tetragonal LaPt₂ZnSi (space group P4/nmm, #129), Al substitutional on Zn (Al_Zn), dopant: Al, 12.5% by r2SCAN+SOC -> density of states within about 0.4 eV of the Fermi level 0.638 states/eV per atom
monoclinic FeTa₂S₆ (space group C2/m, #12), 2D sheet, N = 2 layers by rVV10 -> work function 5.7 eV
K2BaCd2Te4 (space group P-1), Sb substituting for Cd, 1 in 6 by PET-OMat-S+D3(BJ) (machine-learned potential) -> substitution energy 1.7 eV
triclinic Ga₇NP₂As₄ (space group P1, #1), neutral Ga vacancy defect (Vac_Ga) (site 4 of 7), periodic cell with 28 atoms by HSE06 (remark: doubtful: the cells may differ in a second way, such as a distortion that only some of them made, so their differences needn't come from the stated change) -> calculated widest gap near the Fermi level 0.798 eV
cubic Ag₄InBi (space group F4̄3m, #216), Al substitutional on In (Al_In), substituted fraction x = 1/4 by HSE06 -> calculated gap between filled and empty levels 0.000 eV
tetragonal La₂AsSe (space group I4₁/amd, #141) by PBEsol (remark: without LO-TO splitting) -> highest zone-center phonon frequency 179 cm-1
cubic Ti₄Mn₁₆Al₃Ga (space group P4̄3m, #215) by vdW-DF2 -> density of states within about 0.4 eV of the Fermi level 1.272 states/eV per atom
La2Au (space group Pnma), (001) surface, 18.8 Å film by HSE06 -> work function 2.5 eV
tetragonal MnFeSn₄ (space group I422, #97), Cr substitutional on Mn (Cr_Mn), substituted fraction x = 1/4 by r2SCAN -> density of states within about 0.4 eV of the Fermi level 0.532 states/eV per atom, spin polarisation near the Fermi level -20.14 %, net spin moment of the cell 20.2 μB, largest spin moment on one atom 3.432 μB
monoclinic ZrICl (space group C2/m, #12), 2D sheet, 1 ML by HISS -> calculated band gap 1.3 eV
Zn4SSePoTe (space group I-4) by LDA -> volume 25 Å³/atom
trigonal In₂Al₄As₃Sb₃ (space group P3m1, #156), Sn substitutional on Sb (Sn_Sb) (site 3 of 3), substituted fraction x = 1/12 by r2SCAN -> substitution energy 0.7 eV
orthorhombic Ag₂ZnF₅(001) slab (space group Cmcm, #63), 15.9 Å slab by HISS -> calculated band gap 0.0 eV
cubic MgZrPdAg (space group F4̄3m, #216) by r2SCAN -> volume 18 Å³/atom
trigonal InAlPSb (space group P3m1, #156) by HSE06 -> calculated smallest direct gap 0.460 eV, hole mass (harmonic mean over directions) 0.205 m_e
rhombohedral Li₂HCl(112̄0) slab (space group R3̄m, #166), 15.0 Å slab by HSE06@PBE -> electron affinity 1.6 eV